{"formula": "vanadium aluminium carbide", "sg": "P63/mmc", "case": "N hopping between interstitial positions, at the highest saddle for diffusion within the (001) plane, N next to 2 Al and 1 V", "xc": "DFT-r2SCAN", "lower local-mode energy ħω_⊥ of nitrogen transverse to the path (frozen host) [meV]": 67, "higher vibrational energy ħω of N perpendicular to the migration path (host atoms fixed) [meV]": 87}
{"formula": "IrO2", "sg": "P42/mnm", "case": "N trapped at a vacancy of O, N next to 3 Ir and 1 O", "xc": "DFT-r2SCAN", "energy quantum of the softest of the three localised nitrogen vibrations with the host held fixed [meV]": 66, "energy quantum of the second-highest of the three localised nitrogen vibrations with the host held fixed [meV]": 86, "ħω_max of the three N modes (fixed host) [meV]": 103}